Simulation summary

formula & symmetry & system & theory & result \\
\hline
NiCo$_2$Cu$_3$ & P4/mmm & - & EAM (force field) & elastic constant C$_{44}$ 98.51 GPa \\
YSc2Ga2N5 & R3m & - & r2SCAN meta-GGA & conduction-band effective mass 0.35 mₑ \\
Hg$_3$Pb$_5$S$_4$Se$_4$ & R3m & - & r2SCAN meta-GGA & atomic volume 33.3 A^3/atom \\
HfZrSe4 & P21/m & -3% uniaxial strain along [100], other dimensions held & DFT (PBE) & conduction-band effective mass 0.33 mₑ \\